ordered Hf0.25Zr0.75Cu (Cm) by r²SCAN => E_form -0.14 eV/atom
W2V (Fmmm) by r²SCAN => bulk modulus B 276 GPa
PaHg2AgI6 (P-3m1) by r²SCAN+rVV10 => average Bader volume of Ag 19.6 Å3, average Bader volume of Hg 44.9 Å3, average Bader volume of Pa 20.4 Å3, average Bader volume of I 45.2 Å3
SrZn3 (Cmcm) by r²SCAN => electronic density of states at the Fermi level N(EF) 0.41 per eV per atom
MnV2O5 (Cmcm) by r²SCAN+U => band gap pressure coefficient -13.2 meV/GPa, theoretical dE_g/d ln V 2.18 eV, theoretical derivative of the smallest direct gap with respect to ln V 2.25 eV, volume dependence of the magnetic moment, ∂ln m/∂ln V 0.21, bulk modulus −V(∂P/∂V) 165 GPa
Cu12GaSi3 (P4/mmm) by r²SCAN => bulk modulus B 160 GPa
Sc6CSe5 (C2/m) by r²SCAN => ε2 at 0.5 eV excluding the intraband (Drude) term 25, ε2 at 0.75 eV excluding the intraband (Drude) term 8.2, ε2 at 1 eV excluding the intraband (Drude) term 13, ε2 at 1.25 eV excluding the intraband (Drude) term 11, ε2 at 1.5 eV excluding the intraband (Drude) term 6.7, ε2 at 2 eV excluding the intraband (Drude) term 4.0
CaRhZnGa2 (I-4m2) by r²SCAN => E_form -0.53 eV/atom
SrGe3Se4 (Pm) by r²SCAN+rVV10 => minimum Ge–Se interatomic distance 2.45 Å, minimum Sr–Se interatomic distance 3.06 Å
Rh7Sc3P4 (C2/m) by r²SCAN => CIE 1976 lightness 77, CIELAB red-green coordinate a* -1, color parameter b* 4, chroma C* 4
Fr2Sb3 (Fmmm) by r²SCAN+rVV10 => E(VB) − E(VB−1) 0.58 eV
ordered Mg2.5Zn0.5Cu2 (P4/mmm) by r²SCAN => ε2 at 3 eV excluding the intraband (Drude) term 4.0, ε2 at 5 eV excluding the intraband (Drude) term 2.9
ZnIr8 (I4/mmm) by r²SCAN => bulk modulus B 329 GPa
La3C2Br3 (C2221) by r²SCAN+rVV10 => 5d-projected electron count per La site in the occupied bands 1.8, DOS-weighted average of E − EF over occupied La 5d states -3.54 eV, 4f-projected electron count per La site in the occupied bands 0.2, DOS-weighted average of E − EF over occupied La 4f states -2.68 eV, 2p-projected electron count per C site in the occupied bands 3.0, DOS-weighted average of E − EF over occupied C 2p states -3.89 eV
Sc2La (C2/m) by r²SCAN => Sc–Sc nearest-neighbor distance 3.15 Å, minimum La–Sc interatomic distance 3.38 Å
NiCoMn2 (P4/mmm) by r²SCAN => ε2 at 0.5 eV excluding the intraband (Drude) term 27, ε2 at 0.75 eV excluding the intraband (Drude) term 34, ε2 at 1 eV excluding the intraband (Drude) term 31, ε2 at 1.25 eV excluding the intraband (Drude) term 25, ε2 at 1.5 eV excluding the intraband (Drude) term 24, ε2 at 2 eV excluding the intraband (Drude) term 17